Computed values

Formula & System & Theory & Remark & Result \\
\hline
amorphous Ga-Zn oxide (Ga:Zn = 5:1) & Ga atom (bonded to 5 O; to 4 O without the defect; 3.37 Å from the defect) at an O vacancy (charge +2; the missing O was bonded to 3 Ga; nearest metals Ga at 2.6 Å, Ga at 2.7 Å, Ga at 2.8 Å, Ga at 3.0 Å and Ga at 3.4 Å) & LAK on r2SCAN geometries & such values missed their lab check; a learned potential made the glass & quadrupole coupling C_Q of ⁷¹Ga -16.1 MHz \\
amorphous indium gallium zinc oxide with an atomic ratio of In:Ga:Zn = 2:3:1 & Ga atom (bonded to 4 O; 3.00 Å from the defect) at an O vacancy holding one H (charge +1; as H on metal; the missing O was bonded to 1 In, 2 Ga and 1 Zn; nearest metals Ga at 1.8 Å, Zn at 2.2 Å, In at 2.4 Å, Ga at 3.1 Å and Zn at 3.5 Å) & LAK on r2SCAN geometries & such values missed their lab check; a learned potential made the glass; includes a lasting rearrangement of the glass; the sign means little, as η is near 1 & quadrupole coupling C_Q of ⁷¹Ga -21.3 MHz \\
amorphous ternary oxide containing indium and gallium in a mole ratio of 1 to 1 & Ga atom (bonded to 4 O at 1.86 to 1.89 Å) (the lower in coupling of 2 such), non-defective cell, melt-quench realization 5 & HSE06 on r2SCAN geometries & such values missed their lab check; a learned potential made the glass; the sign means little, as η is near 1 & quadrupole coupling C_Q of ⁷¹Ga -13.0 MHz \\
Ga$_2$O$_3$ with an amorphous structure & Ga atom (bonded to 4 O; 2.74 Å from the defect) at an O vacancy (charge 0; the missing O was bonded to 3 Ga; nearest metals Ga at 1.6 Å, Ga at 1.6 Å, Ga at 2.7 Å, Ga at 3.1 Å and Ga at 3.6 Å) & DFT-r2SCAN & such values missed their lab check; a learned potential made the glass & quadrupole coupling C_Q of ⁷¹Ga -10.7 MHz; field-gradient asymmetry η 0.23 \\
amorphous indium gallium zinc oxide with an atomic ratio of In:Ga:Zn = 1:4:1 & Ga atom (bonded to 4 O; 3.75 Å from the defect) at an O vacancy holding two H (charge +2; as one H on metal and a hydroxyl; the missing O was bonded to 1 In, 1 Ga and 1 Zn; nearest metals Ga at 2.0 Å, In at 2.2 Å, Zn at 2.2 Å, Ga at 3.2 Å and Ga at 3.8 Å) & DFT-r2SCAN & such values missed their lab check; a learned potential made the glass & quadrupole coupling C_Q of ⁷¹Ga -11.6 MHz; field-gradient asymmetry η 0.36 \\
amorphous ternary oxide containing indium and gallium in a mole ratio of 1 to 5 & Ga atom (bonded to 4 O; 1.90 Å from the defect) at an O vacancy with two H 4.2 and 7.2 Å away (charge +2; as one H on metal and a hydroxyl; the missing O was bonded to 3 Ga; the metals nearest to the vacant site are Ga at 1.9 Å, Ga at 2.2 Å, Ga at 2.3 Å, Ga at 3.0 Å and Ga at 3.0 Å) & LAK on r2SCAN geometries & such values missed their lab check; a learned potential made the glass & quadrupole coupling C_Q of ⁷¹Ga 18.2 MHz \\
amorphous ternary oxide containing gallium and zinc in a mole ratio of 1 to 2 & Ga atom (bonded to 4 O; 3.42 Å from the defect) at an O vacancy holding two H (charge +2; as one H on metal and a hydroxyl; the missing O was bonded to 4 Zn; nearest metals Zn at 1.8 Å, Zn at 1.9 Å, Zn at 2.1 Å, Zn at 2.4 Å and Zn at 3.4 Å) & HSE06 on r2SCAN geometries & such values missed their lab check; a learned potential made the glass; the sign means little, as η is near 1 & quadrupole coupling C_Q of ⁷¹Ga -12.1 MHz \\
amorphous Ga-Zn oxide (Ga:Zn = 1:1) & Ga atom (bonded to 4 O at 1.78 to 1.89 Å) (the lower in coupling of 2 such), defect-free, quenched sample 4 & HSE06 on r2SCAN geometries & such values missed their lab check; a learned potential made the glass & quadrupole coupling C_Q of ⁷¹Ga -19.5 MHz \\
amorphous ternary oxide containing indium and gallium in a mole ratio of 2 to 1 & Ga atom (bonded to 4 O at 1.80 to 1.90 Å) (the lower in coupling of 2 such), non-defective cell, melt-quench realization 4 & HSE06 on r2SCAN geometries & such values missed their lab check; a learned potential made the glass & quadrupole coupling C_Q of ⁷¹Ga -19.2 MHz \\
amorphous In-Ga-Zn oxide (In:Ga:Zn = 4:1:1) & Ga atom (bonded to 4 O; 3.85 Å from the defect) at an O vacancy (charge +2; the missing O was bonded to 2 In and 1 Ga; nearest metals In at 2.5 Å, Ga at 2.6 Å, In at 2.6 Å, In at 3.2 Å and In at 3.5 Å) & HSE06 on r2SCAN geometries & such values missed their lab check; a learned potential made the glass & quadrupole coupling C_Q of ⁷¹Ga 16.0 MHz \\
amorphous ternary oxide containing indium and gallium in a mole ratio of 1 to 2 & Ga atom (bonded to 4 O; 3.65 Å from the defect) at interstitial H (charge +1; as a hydroxyl; nearest metals Ga at 2.4 Å, Ga at 2.4 Å, Ga at 3.0 Å, Ga at 3.1 Å and In at 3.4 Å) & LAK on r2SCAN geometries & such values missed their lab check; a learned potential made the glass & quadrupole coupling C_Q of ⁷¹Ga -17.5 MHz \\
amorphous Ga-Zn oxide (Ga:Zn = 2:1) & Ga atom (bonded to 4 O; 3.07 Å from the defect) (the lower in coupling of 2 such) at an O vacancy (charge +2; the missing O was bonded to 2 Ga and 1 Zn; nearest metals Ga at 1.8 Å, Zn at 2.3 Å, Ga at 2.4 Å, Ga at 3.1 Å and Ga at 3.1 Å) & DFT-r2SCAN & such values missed their lab check; a learned potential made the glass & quadrupole coupling C_Q of ⁷¹Ga -11.7 MHz; field-gradient asymmetry η 0.51 \\
amorphous indium gallium zinc oxide with an atomic ratio of In:Ga:Zn = 1:3:6 & Ga atom (bonded to 4 O; 2.34 Å from the defect) at two interstitial H from a split H2 (charge 0; as one H on metal and a hydroxyl; the metals nearest to either H are Zn at 1.7 Å, Zn at 1.8 Å, Ga at 2.3 Å, Zn at 2.5 Å and In at 2.7 Å) & HSE06 on r2SCAN geometries & such values missed their lab check; a learned potential made the glass & quadrupole coupling C_Q of ⁷¹Ga -21.4 MHz \\
amorphous In-Ga-Zn oxide (In:Ga:Zn = 3:2:1) & Ga atom (bonded to 4 O; 2.67 Å from the defect) at an O vacancy (charge +2; the missing O was bonded to 1 In and 2 Ga; nearest metals In at 1.9 Å, Ga at 2.2 Å, Ga at 2.7 Å, Ga at 3.4 Å and Ga at 3.5 Å) & DFT-r2SCAN & such values missed their lab check; a learned potential made the glass; includes a lasting rearrangement of the glass; the sign means little, as η is near 1 & quadrupole coupling C_Q of ⁷¹Ga 17.1 MHz; field-gradient asymmetry η 0.99 \\
amorphous indium gallium zinc oxide with an atomic ratio of In:Ga:Zn = 1:2:1 & Ga atom (bonded to 4 O at 1.82 to 1.88 Å) (the higher in coupling of 2 such), non-defective cell, melt-quench realization 8 & DFT-r2SCAN & such values missed their lab check; a learned potential made the glass & quadrupole coupling C_Q of ⁷¹Ga 20.6 MHz; field-gradient asymmetry η 0.02 \\
amorphous indium gallium zinc oxide with an atomic ratio of In:Ga:Zn = 1:3:2 & Ga atom (bonded to 4 O; 2.94 Å from the defect) at interstitial H (charge +1; as a hydroxyl; nearest metals Zn at 2.3 Å, In at 2.6 Å, Ga at 2.8 Å, Zn at 2.9 Å and Ga at 2.9 Å) & HSE06 on r2SCAN geometries & such values missed their lab check; a learned potential made the glass; includes a lasting rearrangement of the glass; the sign means little, as η is near 1 & quadrupole coupling C_Q of ⁷¹Ga 11.7 MHz \\